First-principles data

formula & case & functional & remark & rise of the absorption edge (undoped host with as many electrons in rigid bands) [eV] & optical effective mass (undoped host with as many electrons in rigid bands) [m_e] & unscreened plasma energy (undoped host with as many electrons in rigid bands) [eV] \\
\hline
InSb:Te (F-43m, N_Te = 2.3×10²⁰ cm⁻³, 1.56% of Sb sites) & periodic impurity array (q = 0), undoped r2SCAN+rVV10 latt. params., w/o SOC & TASK on r2SCAN geometries & the same calculation in HSE06 missed its lab check & 0.963 & 0.175 & 1.33 \\